* Nb3Au2 (I4/mmm): GGA-PBEsol DOS within ~0.4 eV of E_F 0.637 states/eV per atom
* Mn3Fe3PtNi (P4mm): TASK DOS within ~0.4 eV of E_F 0.611 states/eV per atom, spin polarization around the Fermi energy -57.91 %, largest atomic spin magnetic moment 3.941 μB
* MnPt2Cu5 (Pbam), neutral point defect V_Mn, 32-atom cell: GGA-PBEsol DOS within ~0.4 eV of E_F 0.413 states/eV per atom, spin polarization around the Fermi energy 1.46 %, net μ_spin per cell 4.387 μB, largest atomic spin magnetic moment 3.691 μB
* Ba3Sr2Al5Sn (P-6m2): GGA-PBEsol DOS within ~0.4 eV of E_F 0.508 states/eV per atom
* Ca4Ag2AuBi (R-3m): vdW-DF-cx DOS within ~0.4 eV of E_F 0.520 states/eV per atom
* Y2MnPt3Al4 (P-4m2), neutral point defect V_Al (site 2 of 3), 30-atom cell: HSE12s DOS within ~0.4 eV of E_F 0.476 states/eV per atom, spin polarization around the Fermi energy -2.93 %, net μ_spin per cell 11.8 μB, largest atomic spin magnetic moment 4.377 μB
* MnP-type platinum silicide, point defect Mg_Pt, 1 in 16: r2SCAN+SOC DOS within ~0.4 eV of E_F 0.253 states/eV per atom
* Pt5CdP (P4/mmm), neutral Cd-on-P antisite, 28-atom cell: r2SCAN+SOC DOS within ~0.4 eV of E_F 0.563 states/eV per atom